Q: What does PET-OMAD-S (machine-learned potential) give for Cu2Al (Pnma)?
A: The ΔHf is -0.21 eV per atom.
Experimentally, Cu2Al (phase not stated) has a formation enthalpy of -16.5 kcal/mol (298 K).